Computed values

Formula	Case	Method	Remark	Result
antiferrodistortive strontium titanium trioxide	Co substitutional on Ti, net spin moment: 1 μB for charge 0, 2 μB for charge -1, metastable defect configuration for charge -1	DD-r2SCAN	the spin is unsure; a lower electronic state was found; depends on the cell's size; may include a distortion of the host itself	mass-weighted structural difference ΔQ = (Σ mi ΔR_i²)^½ between charge states 0 and -1 3.01 amu^½ Å; ΔR_max between charge states 0 and -1 0.19 angstrom
alpha-germanium	substitutional Au atom, at the measured lattice, charge 0, spin 1/2, about Cs symmetry, nucleus: Ge with 4 Ge at 2.44 to 2.45 Å, 4.0 Å from the atom with the most spin, mean of 2 alike	DD-PBE0 on HSE06 geometries	sensitive to the k-mesh	Voronoi spin population of the atom 0.015 electrons
amorphous In-Ga oxide (In:Ga = 1:5)	O atom (bonded to 3 Ga; 2.84 Å from the defect) at an O vacancy with one H 3.2 Å away (charge -1; as H on metal; the missing O was bonded to 3 Ga; the metals nearest to the vacant site are Ga at 1.6 Å, In at 1.8 Å, Ga at 2.1 Å, Ga at 3.1 Å and Ga at 3.4 Å)	DFT (r2SCAN)	not checked against measurements; a learned potential made the glass; metals trap two of the electrons, and in HSE06 such forms are almost never as stable as charge +1; without the cell's charged background, about 0.2 eV higher per unit of positive charge; with the core hole its sign may differ	O 1s XPS binding energy shift (initial-state approximation) referenced to the mean of all O sites in the defect-free film 0.67 eV; O 1s binding energy shift without final-state effects, relative to the same atom in the absence of the defect 0.42 eV
beta-gallium sesquioxide	complex of a Li substitutional on Ga and a C substitutional on O, charge +2, at a 6-fold site of Ga, 3-fold site of O and a 4-fold site of O, C1 symmetry, local vibrational mode: the 3rd highest of 3	DFT (r2SCAN)	its lab check passed, but had no case like this; the structure may be metastable in r2SCAN; may lie within the host's longitudinal optical band	¹²C→¹³C isotope shift of the harmonic frequency for the defect's C atom -5.1 1/cm